DFT results

Compound, Case, Method, Remark, "E_sub (Pt replacing Ti, solid Pt and Ti as references) [eV]", "Impurity segregation energy, E(this site) − E(same site type 5.1 Å deep) [eV]"
Pt in place of one Ti atom 0.4 Å below the Si/Ti-terminated TiSi(210) surface, axes b < c < a, BEEF-vdW on rescaled rev-vdW-DF2 geometries, the same calculation in rev-vdW-DF2 missed its lab check on pure metals, -0.02, -1.75